r2SCAN predicts that LaRhF6 (R-3) has a G-modulus of 11 GPa and a Young's modulus (Y) of 27 GPa.
r²SCAN+rVV10 predicts that hexagonal Lu₆FeBi₂ (P-62m) has a G-modulus of 43 GPa and a Young's modulus (Y) of 106 GPa.
r2SCAN gives trigonal Sc₄V₂O₉ (P-3c1) a G-modulus of 88 GPa and a Young's modulus (Y) of 229 GPa.
r2SCAN predicts that Sc3TaRu3 (R3m) has a G-modulus of 50 GPa and a Young's modulus (Y) of 136 GPa.
r2SCAN predicts that K2Mg5In3 (I4/mmm) has a G-modulus of 13 GPa and a Young's modulus (Y) of 33 GPa.
r2SCAN gives tetragonal Nb₆RhPd (P4/mmm) a G-modulus of 76 GPa and a Young's modulus (Y) of 202 GPa.
r²SCAN+rVV10 predicts that triclinic SbTeSe₃ (P-1) has a G-modulus of 12 GPa and a Young's modulus (Y) of 30 GPa.
r2SCAN gives orthorhombic ordered Mg₀.₈Cd₀.₂Se (Cmc2₁) a G-modulus of 17 GPa and a Young's modulus (Y) of 45 GPa.
r2SCAN predicts that monoclinic CaLaFeTaO₆ (Pc) has a G-modulus of 55 GPa and a Young's modulus (Y) of 149 GPa.
r2SCAN predicts that Zr2Ge (I4/mcm) has a G-modulus of 90 GPa and a Young's modulus (Y) of 219 GPa.
r²SCAN+rVV10 predicts that rhombohedral CdSbAs (R3m) has a G-modulus of 18 GPa and a Young's modulus (Y) of 49 GPa.
r2SCAN predicts that tetragonal In₂TeO₆ (P4₂/mnm) has a G-modulus of 79 GPa and a Young's modulus (Y) of 208 GPa.